Calculated properties

1. methyl-terminated amorphous SiO₂ with residual OH (2.8 Si-CH₃ and 1.4 OH per nm²), a model of SiOCH, reaction [C4H10O3P]* + Ru(tmm)(CO)3 → [C4H10O3P]Ru(tmm)(CO)2* + CO (Ru(tmm)(CO)3 = tricarbonyl(trimethylenemethane)ruthenium) at a full inhibitor layer of butylphosphonic acid (bound by BuPO3H2 + OH* → PC4H10O3* + H2O; 0.7 per nm²), 1.45 nm² periodic slab, gas held at 10 Pa: transition-state theory on HSE06-D3(BJ)//r2SCAN+rVV10 (remark: not checked against measurements; an unconfirmed saddle; one patch of a glass that a learned potential made; the slab may have a lower form; with estimated vibrations) log10 of the net rate per site in s⁻¹, ignoring competing reactions (150 °C) -16.8, log10 of the net rate per site in s⁻¹, ignoring competing reactions (250 °C) -13.7, log10 of the net rate per site in s⁻¹, ignoring competing reactions (350 °C) -11.5